orthorhombic O6Sr2TiZr (space group Pmm2, no. 25); r2SCAN; volume: 13.3 A^3/atom